Q: What does DFT-HSE06 give for a vanadium-on-silicon substitution in β-N4Si3 (charge 0, spin 1/2, about Cs symmetry, nucleus: V with 4 N at 1.84 to 1.87 Å, part of the defect and with the most spin) (remark: not checked against measurements)?
A: The quadrupole coupling constant e²qQ/h for ⁵¹V is 6.15 MHz and the quadrupolar asymmetry parameter η_Q is 0.47.

Q: What does r2SCAN on HSE06 geometries give for a vanadium-on-gallium substitution in monoclinic GaInO4Zn (space group P2/m, monoclinic) (Ga and Zn ordered in rows, charge 0, spin 1, about Cs symmetry, nucleus: V with 5 O at 1.89 to 2.14 Å, part of the defect and with the most spin) (remark: not checked against measurements)?
A: The quadrupole coupling constant e²qQ/h for ⁵¹V is 7.51 MHz.